Computed values

r2SCAN run on Mg3Ag13 in P4mm finished: C11 = 114 GPa, C12 = 78.6 GPa, C13 = 81.8 GPa, C33 = 117 GPa, C44 = 51.1 GPa, C66 = 46.7 GPa
r2SCAN+rVV10 run on C7H6N2O8 in C2 finished: C46 = 0.9 GPa
r2SCAN run on ScPdCuIn in F-43m finished: C11 = 147 GPa, C12 = 105 GPa, C44 = 65.0 GPa
r2SCAN run on V2Ru5P in Pbam finished: C11 = 479 GPa, C12 = 170 GPa, C13 = 222 GPa, C22 = 499 GPa, C23 = 219 GPa, C33 = 421 GPa
r2SCAN+U run on MnTiO3 in C2/m finished: C44 = 35.2 GPa, C55 = 62.1 GPa, C66 = 54.6 GPa, C15 = -16.4 GPa, C25 = 3.0 GPa, C35 = 40.0 GPa
r2SCAN+rVV10 run on Ba2AgP2 in C2/m finished: C46 = 1.7 GPa
r2SCAN+rVV10 run on In2AsP in I-42d finished: C11 = 92.0 GPa, C12 = 51.8 GPa, C13 = 51.9 GPa, C33 = 91.8 GPa, C44 = 42.0 GPa, C66 = 41.8 GPa
r2SCAN+rVV10 run on C10H8CdClN3O2 in P-1 finished: C11 = 20.6 GPa, C12 = 8.6 GPa, C13 = 8.4 GPa, C22 = 15.4 GPa, C23 = 6.6 GPa, C33 = 30.9 GPa
r2SCAN run on CaBiO(PO4) in P-1 finished: C44 = 38.8 GPa, C55 = 34.9 GPa, C66 = 35.0 GPa, C14 = 1.3 GPa, C15 = -1.7 GPa, C16 = 10.5 GPa
r2SCAN+U run on Fe2ScF9 in P-3m1 finished: C11 = 172 GPa, C12 = 60.6 GPa, C13 = 92.8 GPa, C33 = 141 GPa, C44 = 88.2 GPa, C14 = -45.4 GPa
r2SCAN run on Nb2Rh2GaSb in I-42d finished: C11 = 256 GPa, C12 = 135 GPa, C13 = 134 GPa, C33 = 252 GPa, C44 = 80.1 GPa, C66 = 81.4 GPa
r2SCAN run on Ru3Pt in P-6m2 finished: C11 = 560 GPa, C12 = 197 GPa, C13 = 193 GPa, C33 = 543 GPa, C44 = 111 GPa
r2SCAN run on Sr2PtGa3Al4 in P-4m2 finished: C11 = 111 GPa, C12 = 36.3 GPa, C13 = 51.2 GPa, C33 = 121 GPa, C66 = 35.7 GPa
r2SCAN+rVV10 run on Rb2TeBr2Cl4 in I4/m finished: C16 = -0.5 GPa
r2SCAN+rVV10 run on ZnSnSbAs in Cc finished: C44 = 40.7 GPa, C55 = 40.8 GPa, C66 = 20.3 GPa, C15 = 0.1 GPa, C25 = -0.2 GPa, C35 = -0.2 GPa
r2SCAN run on YScCr2B8 in Pmc2_1 finished: C11 = 412 GPa, C12 = 66.4 GPa, C13 = 72.1 GPa, C22 = 525 GPa, C23 = 82.8 GPa, C33 = 521 GPa